Computed values

compound & system & theory & remark & ΔBE(Co 2p3/2) vs. the substrate peak [eV] & initial-state component of the Co 2p3/2 binding energy shift with respect to the substrate line [eV] & ΔBE_final(Co 2p3/2) vs. substrate peak [eV] \\
\hline
bare (0001)-oriented cobalt surface & surface Co atom (bonded to H and 9 Co; level with the adsorbate-free surface's top heavy atom; one of 3 alike) beside reacted AlHMe2 (split into CH3Al (on Co), H (on Co) and CH3 (on Co)), coverage 1.19 per nm² & r2SCAN ΔSCF on r2SCAN+rVV10 geometries & its lab check passed, but had no case like this; other products may be lower; about the mean of a spin-split line & -0.06 & -0.06 & 0.00 \\